First-principles data

Mg3S2Te (space group P3m1) was studied in LDA, where its lowest optical phonon at the zone centre (negative if imaginary) equals 43.13 cm⁻¹.
A two-dimensional structure of TiCl₃ was studied in r²SCAN, where its electron affinity equals 5.17 eV.
Within GGA-PBEsol, PbSi₉ (space group I4̄m2, no. 119) is found to have a calculated band gap of 0.00 eV.
ordered MgS₀.₅Se₀.₅ (space group P4̄m2, no. 115) was studied in SevenNet-0 (machine-learned potential), where its volume equals 25.0 Å³ per atom.
Within MACE-MPA-0 (machine-learned potential), Ti₃TaSi₄ (space group Pmmm, no. 47) (uniaxial [001] strain of -1.2%) is found to have a volume of 14.8 Å³ per atom.
CGeSi₄ (space group Imm2, no. 44) was studied in WC, where its calculated band gap equals 0.00 eV.
Within GGA-PBEsol, Co2OTe (space group P3m1) is found to have a density of states within about 0.2 eV of the Fermi level of 0.712 states/eV per atom, a mean Fermi velocity of 1.873 10⁵ m/s, a spin polarisation near the Fermi level of -29.18 % and a largest spin moment on one atom of 2.075 μB.
ZrGe₂SiO₈ (space group Cmmm, no. 65) was studied in r²SCAN, where its volume equals 9.8 Å³ per atom.
Within HSE06@PBE, ordered Sn₀.₅Si₀.₂₅Ge₀.₂₅O₂ (space group Immm, no. 71) (-0.75% (001) biaxial strain) is found to have a calculated smallest direct gap of 3.514 eV.
Within GGA-PBE, Ga₃As₂Sb (space group Imm2, no. 44) (ε_biax = -3% in the (100) plane, all other strains zero) is found to have a calculated smallest direct gap of 0.237 eV.
Within r²SCAN, CdSnGe2O7 (space group C2) (+1% uniaxial strain along [100]) is found to have a longest distance from O to its first shell of neighbours of 1.767 Å and a mean transverse strain of -0.349 %.
K₂Mn₄O₇ (space group P3̄1m, no. 162) was studied in PBE+U, where its largest spin moment on one atom equals 4.450 μB.